Cu4Zn2Ga3 (C2/m)
functional: r2SCAN
ε′(633 nm): -11
imaginary relative permittivity (2nk) at 633 nm: 18

Na2ZnB6O11 (C2/c)
functional: r2SCAN
atomic volume: 10 A^3/atom

triclinic C$_{16}$H$_{10}$N$_{4}$ (P$\bar{1}$)
functional: r2SCAN+rVV10
elastic stiffness C44: 20.4 GPa
elastic stiffness C55: 7.0 GPa
elastic stiffness C66: 6.5 GPa
elastic stiffness C14: 1.0 GPa
elastic stiffness C15: 0.6 GPa
elastic stiffness C16: -2.1 GPa

rhombohedral Ge$_{2}$SeS (R3m)
functional: r2SCAN+rVV10 shifted to the HSE06 gap
refractive index in the long-wavelength limit: 2.96
electronic contribution to the dielectric constant: 8.79
real refractive index (589 nm): 3.42
long-wavelength birefringence: 0.139
birefringence (λ = 589 nm): 0.023
direct absorption onset at α = 1 μm⁻¹: 1.79 eV

SrPd2GaSb (P4/nmm)
functional: r2SCAN
distance between the nearest palladium and gallium atoms: 2.53 Å
distance between the nearest palladium and antimony atoms: 2.66 Å
distance between the nearest strontium and antimony atoms: 3.42 Å

CsCuFe2I8 (C2/m)
functional: r2SCAN+U+rVV10
E above hull: 107 meV/atom
theoretical density: 4.57 g/cm3
E$_{form}$ (SOC): -0.458 eV atom⁻¹

monoclinic Na$_{2}$CdHfO$_{4}$ (P2/m)
functional: HSE06
calculated smallest valence-to-conduction band separation at the same k-point: 4.30 eV
calculated band gap including spin-orbit coupling: 3.85 eV
calculated direct band gap with SOC: 4.29 eV

BaCa10Mg2 (Fmmm)
functional: r2SCAN
unscreened free-electron (Drude) plasma energy: 2.85 eV
lowest bare plasma energy over all polarisations: 2.60 eV
ħω of the lowest plasmon: 3.88 eV
transparency window width above the plasmon energy: 0.00 eV
quasi-static Q$_{LSPR}$ (−ε$_{1}$/ε$_{2}$) at 633 nm: 2.2
solar energy absorption of an opaque layer: 23 %

V3Mn2 (P4/mmm)
functional: r2SCAN
formation enthalpy: -0.2 eV atom⁻¹

rhombohedral K$_{2}$Zr$_{3}$OF$_{12}$ (R$\bar{3}$m)
functional: HSE06
calculated smallest valence-to-conduction band separation at the same k-point: 7.66 eV
calculated band gap including spin-orbit coupling: 7.65 eV

tetragonal BaMg$_{2}$PdAl (P4/mmm)
functional: r2SCAN
⟨q$_{Bader}$⟩(Ba): 0.94 e
⟨q$_{Bader}$⟩(Mg): 1.22 e
⟨q$_{Bader}$⟩(Pd): -4.09 e
⟨q$_{Bader}$⟩(Al): 0.71 e

TiMnGaC (P-3m1)
functional: r2SCAN
principal component of the electric field gradient at the titanium site: 2.35 ×10²¹ V/m²
(V$_{xx}$ − V$_{yy}$)/V$_{zz}$ at the Ti site: 0.00
Ti quadrupolar coupling magnitude: 14.1 MHz
frequency of the uppermost Ti NQR line: 3.01 MHz
principal component of the electric field gradient at the manganese site: -1.30 ×10²¹ V/m²
(V$_{xx}$ − V$_{yy}$)/V$_{zz}$ at the Mn site: 0.00